Computed values

Q: What does r2SCAN+rVV10 give for YbGeI4 (space group C2/m)?
A: The average volume per atom is 37.4 Å^3/atom.

Task: estimate the r2SCAN+rVV10 result for C₁₈H₂₄MgN₂O₁₀ (space group P1̄).
Answer: m_e* (DOS) 8.8 m_0, effective DOS N_c (T = 300 K) 6.6e+20 cm⁻³, energy separation to the next conduction band 0.00 eV, effective mass of a hole (m*_h) 3.3 m_0, m_h* (DOS) 5.4 m_0 and N_v at 300 K 3.2e+20 cm⁻³

Q: What does r²SCAN give for Zr3Zn2 (space group P42/mnm)?
A: The average volume per atom is 19.6 Å^3/atom.

Q: What does r2SCAN+rVV10 give for In₂ZnCl₄ (space group P2₁)?
A: The formation energy per atom is -1.18 eV per atom.

Q: What does r²SCAN give for YLiSe₂ (space group R3̄m)?
A: The bulk modulus is 44 GPa.

Q: What does r²SCAN give for PbBe₂P₂O₈ (space group P2₁/c)?
A: The O 2p PDOS per atom integrated over occupied states is 5.0 and the normalized first moment of the occupied O 2p projected density of states about the VBM is -2.84 eV.

Q: What does r2SCAN+rVV10 give for C₈H₈CdN₄S₂ (space group C2/c)?
A: The second-order elastic constant C44 is 6.1 GPa, the second-order elastic constant C55 is 9.5 GPa, the second-order elastic constant C66 is 5.0 GPa, the second-order elastic constant C15 is 3.0 GPa, the second-order elastic constant C25 is 6.0 GPa and the second-order elastic constant C35 is 7.1 GPa.

Task: estimate the r²SCAN result for Ga₂Zn₄Hf₃ (space group C2/m).
Answer: absorptive part ε_2 of the interband dielectric function averaged from 800 to 2500 nm 21

Task: estimate the r²SCAN result for AlCo₂Sc (space group Fm3̄m).
Answer: total magnetic moment per atom 0.00 Bohr magnetons per atom

Task: estimate the r²SCAN result for MoTi (space group Pmmn).
Answer: d_NN(Ti–Mo) 2.65 Å and first-neighbor distance r(Mo–Mo) 2.66 Å

Task: estimate the r²SCAN result for Al₉FeCa (space group P6₃/mmc).
Answer: Bader volume averaged over Ca sites 15.1 Å3, Bader volume averaged over Fe sites 33.8 Å3 and Bader volume averaged over Al sites 15.9 Å3

Task: estimate the r²SCAN result for SnAl₂Ti₃ (space group Cmmm).
Answer: Sn 5p PDOS per atom integrated over occupied states 3.0 and centroid of the occupied Sn 5p PDOS (E_F = 0) -3.66 eV